Computed values

TiSnHf2O8 in I-42m / PBEsol / ΔE_f -2.96 eV atom⁻¹
Hf6S10TeSe, 2D form, +1% in-plane biaxial strain / HSE06 / calculated smallest direct gap 1.531 eV